DFT results

| Crystal | Space group | Case | Theory | ΔE vs. the undeformed cell [meV/atom] | Uniaxial stress (+ tensile, − compressive) [GPa] |
|---|---|---|---|---|---|
| zinc-blende SiGe | F-43m | +0.5% uniaxial strain along [110] | Tersoff (force field) | 0.242 | 0.730 |